First-principles data

| compound | system | functional | remark | Cu-Cu bond length (min) [angstrom] | longest Cu–Cu bond length [angstrom] | surface–adsorbate Cu–N bond length [angstrom] |
|---|---|---|---|---|---|---|
| pristine copper (100) substrate | surface Cu atom (bonded to 8 Cu, and to N of the adsorbate; 0.1 Å above the adsorbate-free surface's top heavy atom; one of 2 alike) beside the adsorbed product of the step NH3 → NH2* + H* (NH3 dissociates at a bond to H), adsorbate coverage of 0.99 per nm² | r²SCAN+rVV10 | the product may have lower forms | 2.49 | 2.62 | 1.95 |